DFT results

- Ti₃Rh₂Pd(1 0 1) surface (P4/mmm), film thickness 11.2 Å: GGA-PBEsol WF 4.13 eV
- Pd2AuIn2, (100) film, about 11 Å thick (on the ordered crystal's own axes), with Sb for the outermost In: GGA-PBEsol WF 4.64 eV
- Ir3Rh5 (P4/mmm), (110) surface, 9.5 Å film: GGA-PBEsol WF 5.39 eV
- Pd2AgSn (Fm-3m), (110) surface, 9.0 Å film: HSE06 WF 4.68 eV